| Formula | Space group | Functional | r2SCAN-calculated ε$_{inf}$ |
|---|---|---|---|
| TiNF | Pmmn, orthorhombic | DFT (r2SCAN) | 7.57 |
| SrTiTeO$_{6}$ | P$\bar{3}$1c, trigonal | DFT (r2SCAN) | 3.74 |
| Ca$_{2}$MgSi$_{2}$O$_{7}$ | P$\bar{4}$2$_{1}$m, tetragonal | DFT (r2SCAN) | 2.75 |
| HgCd$_{2}$O$_{3}$ (mercury cadmium oxide) | C2/m, monoclinic | DFT (r2SCAN) | 5.69 |
| SrSn2O3 | Pcca | DFT (r2SCAN) | 3.92 |